DFT results

formula, symmetry, case, functional, largest lasting moment of a d shell in the paramagnet [μB], largest instantaneous moment of a d shell [μB]
Pd2InO4, "C2/c, monoclinic", "Zn-on-In substitution, 1 of 4 replaced", PBEsol+DMFT, 0.082, 1.065
KRuPb2O6, "P21/c, monoclinic", -, PBEsol+DMFT, 1.126, 1.895